Calculated properties

Ba₂CuIn₄Ga₃ (P4̄m2, tetragonal) / r²SCAN / absorption of a small sphere in water (400 to 700 nm): 13 μm²/μm³ / absorption of a small sphere in water (700 to 1350 nm): 5.5 μm²/μm³
La2Zn5Ge (Cmcm) / r²SCAN / absorption of a small sphere in water (400 to 700 nm): 14 μm²/μm³ / absorption of a small sphere in water (700 to 1350 nm): 5.3 μm²/μm³
ScZn₂In (Ama2, orthorhombic) / r²SCAN / absorption of a small sphere in water (400 to 700 nm): 14 μm²/μm³ / absorption of a small sphere in water (700 to 1350 nm): 4.5 μm²/μm³
CaMgAu₂Al₂ (P3̄m1, trigonal) / r²SCAN / absorption of a small sphere in water (400 to 700 nm): 20 μm²/μm³ / absorption of a small sphere in water (700 to 1350 nm): 3.2 μm²/μm³
Mg₂Au₄ZnAl (R3̄m, rhombohedral) / r²SCAN / absorption of a small sphere in water (400 to 700 nm): 8.1 μm²/μm³ / absorption of a small sphere in water (700 to 1350 nm): 3.0 μm²/μm³
Ta₁₄WRu (Cmmm, orthorhombic) / r²SCAN / absorption of a small sphere in water (400 to 700 nm): 14 μm²/μm³ / absorption of a small sphere in water (700 to 1350 nm): 5.0 μm²/μm³
Y6Mg23Zn (Fm-3m) / r²SCAN / absorption of a small sphere in water (400 to 700 nm): 16 μm²/μm³ / absorption of a small sphere in water (700 to 1350 nm): 4.2 μm²/μm³
Sr₂P₃ (Pnna, orthorhombic) / r²SCAN / absorption of a small sphere in water (400 to 700 nm): 11 μm²/μm³ / absorption of a small sphere in water (700 to 1350 nm): 12 μm²/μm³